{"compound": "CoAl2O4", "space_group": "Fd-3m", "lab value": "formation enthalpy = -1947 kJ/mol, or -2.8829 eV/atom (298 K)", "method": "r2SCAN", "remark": "not the ground state", "formation energy [eV per atom]": -2.78}
{"compound": "tetragonal Li4SrSe2F2", "space_group": "P4/mmm, #123", "method": "PBEsol+D3(BJ)", "remark": "doubtful: it includes the strain energy of another functional's geometry", "formation energy [eV per atom]": -1.87}